We ran DFT (PBEsol) on the (001) surface of aluminium vanadate [C2/m] (12.1 Å film) and found that its electron affinity is 4.95 eV.
When the (101̄0) surface of Ir₂B₃ [P6₃/mmc] (5.4 Å film) is calculated with r2SCAN+D3(BJ)-ATM, the density of states within about 0.2 eV of the Fermi level is 0.148 states/eV per atom.
When the (110) surface of double perovskite Ba₂CdTeO₆ (11.8 Å film) is calculated with MACE-MPA-0 (machine-learned potential), the surface energy is 0.90 J/m2.
We ran r2SCAN meta-GGA on Hf₃CoGe₂ [Pnma] and found that its lattice constant a is 10.57 Å, its lattice constant b is 3.856 Å, its lattice constant c is 10.41 Å, its density is 11.58 g/cm³, its mean distance to the nearest neighbour is 2.506 Å and its shortest distance between two atoms is 2.363 Å.
We ran r2SCAN meta-GGA on W₄Os₈GaSn₃ [I4/mmm] (remark: doubtful: it includes the strain energy of another functional's geometry) and found that its formation energy is 0.24 eV/atom.
We ran DFT (PBEsol) on Hf₂AgZn₂ [P4/mbm] and found that its elastic constant C33 is 154.1 GPa, its elastic constant C44 is 96.88 GPa, its Poisson's ratio (Hill average) is 0.296, its longitudinal speed of sound in a polycrystal is 4.283 km/s, its transverse speed of sound in a polycrystal is 2.304 km/s and its elastic Debye temperature is 295.7 K.
When the Rh_Ge defect in germanium(IV) sulfide [P4₂/nmc] (1 in 8) is calculated with MACE-MPA-0 (machine-learned potential) (remark: doubtful: it includes the strain energy of another functional's geometry), the substitution energy is 1.81 eV.
When the Rh_Si defect (site 2 of 2) in silicon diselenide [P2₁/c] (1 in 8) is calculated with rVV10, the substitution energy is 1.49 eV.
We ran HSE06 hybrid DFT on SrSbS2I [P21/m] and found that its lattice constant a is 7.675 Å, its lattice constant b is 5.259 Å, its lattice constant c is 8.932 Å, its density is 3.836 g/cm³, its mean distance to the nearest neighbour is 2.702 Å and its β of the conventional cell is 106.0 °.
When a (111) surface slab of EuPd₃ (about 7 Å thick, with La for the outermost Eu) is calculated with DFT (PBEsol), the mean distance to the nearest neighbour is 2.848 Å, the height between the outermost atoms is 5.130 Å and the distance from a replaced site to the nearest atom of the rest of the film is 2.910 Å.
When Zn substituting for Sn in Sc5Ga2Sn [Fmmm] (1 in 4) is calculated with PET-OMat-S (machine-learned potential), the substitution energy is 1.45 eV.
When thallium(III) selenide [C2/c] is calculated with GAM, the theoretical smallest direct gap is 0.839 eV.
When Zn substituting for Ga in Sr5Ga2Al3Sn [P-6m2] (1 in 6) is calculated with DFT (PBEsol), the substitution energy is 0.61 eV.
We ran DFT (PBEsol) on the neutral V_Br defect in BaClBr [Pnma] (24-atom cell) and found that its net spin moment of the cell is 1 μB and its largest spin moment on one atom is 0.045 μB.
When the (001) surface of SbP5 [P21/m] (16.3 Å film) is calculated with r2SCAN meta-GGA, the surface energy is 0.37 J/m2.
We ran HSE06+D3(BJ) on a neutral Zr vacancy (site 1 of 2) in HfZrSe2Te2 [P3m1] (48-atom cell, from the pure elements) (remark: doubtful: it includes the strain energy of another functional's geometry) and found that its formation energy is 5.78 eV.
When the (100) surface of PdNi4 [C2/m] (7.2 Å film) is calculated with PET-OMat-S (machine-learned potential), the surface energy is 1.96 J/m2.
We ran DFT (PBEsol) on CsLiCu₂Br₄ [I222] and found that its formation energy is -1.06 eV/atom.
We ran r2SCAN meta-GGA on the (112̄0) surface of Hf₄C₃ [R3̄m] (8.2 Å film) and found that its work function is 3.31 eV.
We ran DFT-LDA on the Pb_Ir defect in Sr₄IrO₆ [R3̄c] (1 in 4) (remark: doubtful: it includes the strain energy of another functional's geometry) and found that its substitution energy is 0.77 eV.
We ran HSE06 hybrid DFT on Zr₃Rh₂PdAl₂In [Amm2] and found that its bulk modulus is 149 GPa.
When the (010) surface of BaAuSbSe₃ [P2₁/m] (6.1 Å film) is calculated with HISS+SOC, the theoretical smallest direct gap is 1.786 eV.
When the C_B defect in LaCoBN [P4/nmm] (1 in 8) is calculated with DFT (PBEsol), the substitution energy is 0.88 eV.
We ran r2SCAN+rVV10 on the (001) surface of WCr [P4/nmm] (18.0 Å film) and found that its density of states within about 0.2 eV of the Fermi level is 0.843 states/eV per atom.